[r²SCAN+rVV10] AlGa2InSe6 [C2/c, No. 15]: absolute value of the nuclear quadrupole coupling constant of gallium = 10.2 MHz, highest Ga NQR frequency = 5.78 MHz, Al-site Vzz = 0.73 ×10²¹ V/m², ηQ(Al) = 1, absolute value of the nuclear quadrupole coupling constant of aluminum = 2.59 MHz, highest Al NQR frequency = 0.685 MHz
[r2SCAN] MoTiGe4 [Cmmm, No. 65]: absolute value of the nuclear quadrupole coupling constant of molybdenum = 0.781 MHz, highest Mo NQR frequency = 0.226 MHz
[r2SCAN] TiSc3K3S8 [R-3m, No. 166]: absolute value of the nuclear quadrupole coupling constant of scandium = 3.38 MHz, highest Sc NQR frequency = 0.678 MHz, Ti-site Vzz = 0.144 ×10²¹ V/m², ηQ(Ti) = 0.00, absolute value of the nuclear quadrupole coupling constant of titanium = 0.861 MHz, highest Ti NQR frequency = 0.185 MHz
[r²SCAN+U] Fe7CoSr7BaO24 [R3m, No. 160]: absolute value of the nuclear quadrupole coupling constant of cobalt = 194 MHz, highest Co NQR frequency = 41.6 MHz
[r²SCAN+rVV10] Nb2NiS6 [C2/m]: absolute value of the nuclear quadrupole coupling constant of niobium = 37.5 MHz, highest Nb NQR frequency = 5.91 MHz
[r²SCAN+rVV10] PdCr3Te8 [R-3m]: absolute value of the nuclear quadrupole coupling constant of chromium = 1.64 MHz, highest Cr NQR frequency = 0.830 MHz
[r²SCAN+U] CoCaTe2O8 [Cmmm, No. 65]: absolute value of the nuclear quadrupole coupling constant of cobalt = 133 MHz, highest Co NQR frequency = 26.6 MHz, Te-site Vzz = -24.7 ×10²¹ V/m², ηQ(Te) = 0.38
[r²SCAN+U] SnCoZnF6 [P312, No. 149]: absolute value of the nuclear quadrupole coupling constant of cobalt = 97.3 MHz, highest Co NQR frequency = 20.8 MHz, Sn-site Vzz = -1.78 ×10²¹ V/m², ηQ(Sn) = 0.00, F-site Vzz = -6.58 ×10²¹ V/m², ηQ(F) = 0.14
[r²SCAN+rVV10] GaCa6Sb2 [P-62m, No. 189]: absolute value of the nuclear quadrupole coupling constant of antimony = 45.4 MHz, highest Sb NQR frequency = 13.6 MHz
[r2SCAN] GaVNi2 [I4/mmm, No. 139]: absolute value of the nuclear quadrupole coupling constant of vanadium = 3.18 MHz, highest V NQR frequency = 0.680 MHz, Ga-site Vzz = 2.87 ×10²¹ V/m², ηQ(Ga) = 0.00, absolute value of the nuclear quadrupole coupling constant of gallium = 11.9 MHz, highest Ga NQR frequency = 5.94 MHz
[r2SCAN] AlAu6Sr [R-3m, No. 166]: absolute value of the nuclear quadrupole coupling constant of aluminum = 19.3 MHz, highest Al NQR frequency = 5.80 MHz
[r²SCAN+U] CoLa2GeO6 [P21/c, No. 14]: absolute value of the nuclear quadrupole coupling constant of cobalt = 104 MHz, highest Co NQR frequency = 22.2 MHz, Ge-site Vzz = -0.58 ×10²¹ V/m², ηQ(Ge) = 0.35, absolute value of the nuclear quadrupole coupling constant of germanium = 2.75 MHz, highest Ge NQR frequency = 0.454 MHz
[r2SCAN] Co2Ni8Ge [C2/m]: absolute value of the nuclear quadrupole coupling constant of germanium = 3.54 MHz, highest Ge NQR frequency = 0.590 MHz
[r2SCAN] Chevrel phase Mo6InS8: absolute value of the nuclear quadrupole coupling constant of molybdenum = 1.13 MHz, highest Mo NQR frequency = 0.322 MHz
[r²SCAN+rVV10] CuAlCOCl4 [P-1]: absolute value of the nuclear quadrupole coupling constant of oxygen = 2.67 MHz, highest O NQR frequency = 0.801 MHz
[r²SCAN+rVV10] AlInSe2 [C2/c, No. 15]: absolute value of the nuclear quadrupole coupling constant of aluminum = 1.95 MHz, highest Al NQR frequency = 0.585 MHz, Se-site Vzz = -7.48 ×10²¹ V/m², ηQ(Se) = 0.69
[r2SCAN] lithium permanganate (LiMnO4) [Cmcm, No. 63]: absolute value of the nuclear quadrupole coupling constant of manganese = 6.60 MHz, highest Mn NQR frequency = 1.79 MHz
[r²SCAN+rVV10] C4H12CuN2O4 [P21/c, No. 14]: absolute value of the nuclear quadrupole coupling constant of copper = 30.9 MHz, highest Cu NQR frequency = 16.6 MHz
[r²SCAN+U] RbFeBP2O8(OH) [P21/c]: absolute value of the nuclear quadrupole coupling constant of boron = 0.200 MHz, highest B NQR frequency = 0.105 MHz
[r2SCAN] SrNb2Ir2 [I4/mmm]: absolute value of the nuclear quadrupole coupling constant of niobium = 88.2 MHz, highest Nb NQR frequency = 14.7 MHz
[r2SCAN] Cu2MgCaGe2 [P-3m1, No. 164]: absolute value of the nuclear quadrupole coupling constant of magnesium = 2.26 MHz, highest Mg NQR frequency = 0.679 MHz, Cu-site Vzz = 3.72 ×10²¹ V/m², ηQ(Cu) = 0.00, absolute value of the nuclear quadrupole coupling constant of copper = 19.8 MHz, highest Cu NQR frequency = 9.90 MHz
[r²SCAN+rVV10] C19H16ClNO3 [P21, No. 4]: absolute value of the nuclear quadrupole coupling constant of chlorine = 68.5 MHz, highest Cl NQR frequency = 34.3 MHz
[r2SCAN] Cr3GeN [P-4m2, No. 115]: absolute value of the nuclear quadrupole coupling constant of nitrogen = 0.250 MHz, highest N NQR frequency = 0.188 MHz
[r2SCAN] ZnTi2Zr2 [C2/c, No. 15]: absolute value of the nuclear quadrupole coupling constant of titanium = 11.5 MHz, highest Ti NQR frequency = 2.45 MHz, Zn-site Vzz = -1.84 ×10²¹ V/m², ηQ(Zn) = 0.11, absolute value of the nuclear quadrupole coupling constant of zinc = 5.43 MHz, highest Zn NQR frequency = 1.62 MHz
[r2SCAN] Co3UB2 [P6/mmm, No. 191]: absolute value of the nuclear quadrupole coupling constant of boron = 0.409 MHz, highest B NQR frequency = 0.204 MHz
[r²SCAN+rVV10] EuKS2 [R-3m, No. 166]: absolute value of the nuclear quadrupole coupling constant of sulfur = 2.55 MHz, highest S NQR frequency = 1.28 MHz
[r2SCAN] Al3AuSr3Ge2 [P-62m, No. 189]: absolute value of the nuclear quadrupole coupling constant of aluminum = 4.49 MHz, highest Al NQR frequency = 1.32 MHz, Ge-site Vzz = -17.7 ×10²¹ V/m², ηQ(Ge) = 0.00, absolute value of the nuclear quadrupole coupling constant of germanium = 84.0 MHz, highest Ge NQR frequency = 14.0 MHz
[r2SCAN] potassium formate (KHCO2) [Cmcm, No. 63]: absolute value of the nuclear quadrupole coupling constant of hydrogen = 0.170 MHz, highest H NQR frequency = 0.128 MHz, C-site Vzz = 4.20 ×10²¹ V/m², ηQ(C) = 0.35, O-site Vzz = -13.4 ×10²¹ V/m², ηQ(O) = 0.34
[r2SCAN] ScZrAl2 [Cmmm]: absolute value of the nuclear quadrupole coupling constant of zirconium = 16.6 MHz, highest Zr NQR frequency = 4.96 MHz, Al-site Vzz = -2.54 ×10²¹ V/m², ηQ(Al) = 0.06, absolute value of the nuclear quadrupole coupling constant of aluminum = 9.01 MHz, highest Al NQR frequency = 2.70 MHz
[r2SCAN] AlPt3Sr2Ge4 [P-4m2, No. 115]: absolute value of the nuclear quadrupole coupling constant of aluminum = 5.83 MHz, highest Al NQR frequency = 1.75 MHz
[r2SCAN] Pd3RuLa2Ge4 [P-4m2, No. 115]: absolute value of the nuclear quadrupole coupling constant of ruthenium = 31.0 MHz, highest Ru NQR frequency = 9.29 MHz
[r2SCAN] RuCoCaAs2 [I-4m2, No. 119]: absolute value of the nuclear quadrupole coupling constant of cobalt = 11.1 MHz, highest Co NQR frequency = 2.38 MHz, Ru-site Vzz = 1.69 ×10²¹ V/m², ηQ(Ru) = 0.00, absolute value of the nuclear quadrupole coupling constant of ruthenium = 18.8 MHz, highest Ru NQR frequency = 5.64 MHz